otherwise clean GaN(10-10), reaction C2H5* → H* + C2H4(g) (β-hydride elimination; the group's β H atom goes to a surface Ga atom that is two bonds from its site) at two bonded surface atoms (Ga-C2H5 and N-H), 1.32 nm² cell by r²SCAN+rVV10 => length of the newly formed H-Ga bond in the product 1.55 Å
bare anatase TiO$_{2}$ (001) slab, etch step *TiF + HF(g) → *TiF-F + H (on 1 OH) (HF splitting its H-F bond; once the site has reacted with 1 HF), in-plane supercell area: 1.28 nm2 by HSE06-D3(BJ)//r²SCAN+rVV10 (remark: not checked against measurements; other bonds change too) => energy change for the same dissociation on going from isolated reactants to the most stable product identified (whose bonding need not match the equation) -0.76 eV